| crystal | symmetry | system | functional | remark | result |
|---|---|---|---|---|---|
| Zr3NiO | Cmcm, no. 63 | - | r²SCAN | - | maximum first-shell bond length around nickel 2.661 Å |
| Li5AgS4 | C2/m, no. 12 | - | r²SCAN | - | formation energy -1.06 eV per atom |
| Ta4IrRhCo2 | Amm2, no. 38 | - | r²SCAN | - | formation energy -0.26 eV per atom |
| Mg3Al2P4 | C2/c, no. 15 | under an applied pressure of 6 GPa | evGW0@r²SCAN | - | computed energy band gap 1.96 eV |
| ZrNiGe | Pnma, no. 62 | under uniaxial strain of +2% in the [100] direction | r²SCAN | - | volume per atom 15.7 Å^3/atom |
| SrVSb2 | R-3m | - | MACE-MPA-0 (machine-learned potential) | doubtful: it relaxed to a cell whose proportions differ from the given one's by over 8% | lowest optical-branch frequency at the BZ center (negative for an imaginary mode) 104.1 cm-1 |
| CV2 | P-3m1 | -1% biaxial strain in the (11-20) plane | r²SCAN | doubtful: the average over energy may be far from the value at the Fermi level itself, and can even change the other way | N(E) within ~0.2 eV of EF 0.415 states/eV per atom |
| NaLaTl2I6 | R3, no. 146 | - | PBEsol | without LO-TO splitting | highest-frequency Γ mode without LO–TO splitting 133 cm-1 |
| C12H12Cl4N2Pd | P-1, no. 2 | - | rVV10 | - | formation energy -0.26 eV per atom |
| CsY2H7 | Cmmm, no. 65 | - | LDA | - | volume per atom 15.8 Å^3/atom |
| MnCoPd2Ni2 | P2/m, no. 10 | - | LDA | - | N(E) within ~0.2 eV of EF 1.341 states/eV per atom; spin polarisation of the electronic states near the Fermi level -15.50 %; maximum atom-resolved spin moment 2.921 Bohr magnetons |
| Co3PdNi2 | P2/m, no. 10 | - | r²SCAN | - | volume per atom 11.5 Å^3/atom |